Simulation summary

Within PBEsol, monoclinic MgCd₃S₂TeSe in Cm, #8 is found to have a longitudinal speed of sound in a polycrystal of 3.866 km/s, a transverse speed of sound in a polycrystal of 1.793 km/s and an elastic Debye temperature of 199.9 K.

Within HSE12s, orthorhombic TiVWSi₆ in Fmm2, #42 is found to have a density of states within about 0.2 eV of the Fermi level of 0.229 states/eV per atom.